DFT results

Q: What does DFT (r2SCAN) give for Mg on Zn's site next to interstitial O in InGaZnO4 (P2/m) (Ga and Zn ordered in rows, charge +2)?
A: The Zn Bader charge (one atom, 3.1 Å from the defect center) is 1.33 e, the In Bader charge (one atom, 3.2 Å from the defect center) is 1.94 e, the mean QTAIM charge q(O) of 2 atoms 3.3 Å from the centre of the defect is -1.28 e, the In Bader charge (one atom, 3.4 Å from the defect center) is 1.94 e, the O Bader charge (one atom, 3.4 Å from the defect center) is -1.27 e and the O Bader charge (one atom, 3.6 Å from the defect center) is -1.25 e.